NbSTe (R3m) | SCAN | DOS within ~0.2 eV of EF: 1.068 states/eV per atom | average electron speed at the Fermi level: 1.838 10⁵ m/s
lanthanum boride LaB6 (Pm-3m, cubic) | GGA-PBEsol | DOS within ~0.2 eV of EF: 0.135 states/eV per atom